When the gas-phase dissociative electron attachment e⁻ + GeCl2(py) → GeCl(py)⁻ + Cl (py: pyridine) is calculated with PBE0-D3(BJ)//ωB97X-D3(BJ) (remark: not checked against measurements), the 0 K thermochemical threshold energy is 3.02 eV.
When the gas-phase DEA reaction HfOBr2 + e⁻ → HfOBr⁻ + Br is calculated with r²SCAN-D4//ωB97X-D3(BJ) (remark: not checked against measurements), the 0 K thermochemical threshold energy is 2.69 eV.
When the reaction Ru(Me-amd)(CO)2* → Ru(CO)2* + Me-amd* on Ru/Si-terminated CsCl-type RuSi(110) (Me-amd: N,N'-dimethylacetamidinate) is calculated with rev-vdW-DF2 (remark: the saddle has no imaginary mode on a rigid slab; the surface itself rearranges), the stretched Ru-N bond length in the TS geometry (bond breaking) is 2.66 Å, the net Bader charge on the adsorbate in the activated complex is -1.25 e and the ZPE difference between transition state and initial state is -0.01 eV.
When Zr–O bond cleavage in Zr(OH)3-OZr(OH)3 (a cluster model of ZrO2) by H2O2 in aqueous solution with the reagent's O–O bond left intact (3 additional explicit water molecules, 1 M etchant, alternative to the lowest pathway found, incoming group binds to the metal first) is calculated with LC-ωPBE-D3(BJ)/SMD//B3LYP-D4 (remark: this method missed its lab check; the metal has fewer neighbors than in many solids, so may react far more easily than its film; the metal may hold too few waters; ωB97M-V's barriers on metals are below measured ones; forms with a further bridge, which can be much lower, were left out), the Gibbs free energy barrier at 25 °C (largest rise from the reactants or any preceding minimum) is 69.6 kJ mol⁻¹.
We ran DFT (r2SCAN) on interstitial Fe in wurtzite AlN [P63mc] (neutral, 2 unpaired electrons) and found that its on-site force constant of Fe along the softest direction is 11.3 eV/Å², its intermediate principal value of the onsite force-constant tensor Φii of the iron atom is 22.7 eV/Å² and its on-site force constant of Fe along the stiffest direction is 22.7 eV/Å².
We ran RPBE-D3//r²SCAN+rVV10 on H2O adsorbed on Cl-terminated Ge(111), with one Cl on each top Ge atom (undissociated, 0.80 molecules/nm²) (remark: not checked against measurements) and found that its adsorption energy (negative if bound) is -0.14 eV.
When gaseous MoH3 (name: molybdenum trihydride) is calculated with ωB97M-V//ωB97X-D3(BJ) (remark: not checked against measurements), the ionization energy without geometry relaxation is 8.85 eV, the ionization energy (adiabatic, cation rearranged) is 7.50 eV, the VEA is 0.44 eV, the adiabatic electron affinity (AEA) is 1.15 eV and the VDE (anion) is 1.84 eV.
When gaseous SiH2(SH) (name: dihydrido(sulfanyl)silicon) is calculated with binary-encounter-Bethe (BEB) theory on Hartree-Fock orbitals with an ωB97M-V threshold (remark: not checked against measurements), the maximum total EI cross section is 8.32 Å² and the electron kinetic energy at the ionisation cross-section peak (E_peak) is 58 eV.
We ran rev-vdW-DF2 on the reaction AlH(CH3)2Br* + TiBr3* → Ti(CH3)Br3* + AlH(CH3)Br* on Al-terminated Al3Ti(110) (remark: this method puts whole depositions too far uphill; the program warned about an electronic state) and found that its reaction energy with each species adsorbed separately is -0.33 eV.
When a surface Ru atom (bonded to 9 Ru, and to Sn of the adsorbate; level with the adsorbate-free surface's top heavy atom; one of 2 alike) beside intact adsorbed Sn(NMe2)4 on bare Ru(0001) (coverage 0.99 per nm²) is calculated with r²SCAN+rVV10 (remark: partly dissociated, with a bond stretched by over 18%; at best metastable, as a reacted form is lower), the shortest Ru–Ru bond length is 2.57 Å, the length of the longest ruthenium–ruthenium bond is 2.72 Å and the distance from surface Ru to the bonded Sn atom of the adsorbate is 2.78 Å.
We ran r²SCAN + T-matrix and Boltzmann transport on the point defect Ni_C in carbon (C) [Fd-3m, cubic] (charge state +1, 1 unpaired electron, free-carrier scattering neglected, defect concentration 1 × 10²⁰ cm⁻³) (remark: this method missed its lab check on dopants that give free carriers; leaves out scattering by the defect's spin or reorientation; rough, as its spin state depends on the k-points; rough, as a distortion around the defect is nearly unstable) and found that its κ_lat at 300 K with the defects modeled as pure mass disorder is 659 W/m-K and its LTC at 300 K with the defect modelled solely by changes in interatomic force constants is 366 W/m-K.
When an O atom (bonded to 3 In at 2.07 to 2.22 Å) in glassy In2O3 (undefected host, quenched structure no. 3) is calculated with LAK on r²SCAN geometries (remark: such values missed their lab check; a learned potential made the glass), the ¹⁷O quadrupole coupling constant (C_Q) is 3.71 MHz.